Computed values

Compound & Symmetry & System & Theory & Remark & Result \\
\hline
hexagonal yttrium nickel antimonide (YNi$_2$Sb) & P6$_3$/mmc & - & MS0 & - & cell volume per atom 17 Å^3/atom \\
cubic LiCoC$_4$O$_4$ & P$\bar{4}$3m & at p = 4 GPa & HSE06 & - & calculated minimum direct band gap 5.537 eV \\
trigonal rubidium lithium chromium hydride (Rb$_2$LiCrH$_6$) & P$\bar{3}$m1 & - & MS2 & - & formation enthalpy -0.3 eV per atom \\
tetragonal ordered Ti$_4$Mo$_{0.5}$W$_{0.5}$Rh$_3$ & I4/mmm & - & r²SCAN & - & formation enthalpy -0.7 eV per atom \\
orthorhombic cesium tantalum oxide (Cs$_3$TaO$_4$) & Imm2 & - & LDA & - & calculated bandgap 3.1 eV \\
monoclinic TiAsO$_4$F & C2/m & in the HfAsO$_4$F lattice & PBEsol & - & direction-averaged hole mass m$_h$ (harmonic mean) 2.674 m_e \\
triclinic C$_{18}$H$_{14}$O$_2$Se$_2$ & P$\bar{1}$ & - & rVV10 & doubtful & m$_e$* 1.11 m_e \\
monoclinic LiSeAsO & Cm & - & HSE03 & - & calculated minimum direct band gap 1.260 eV \\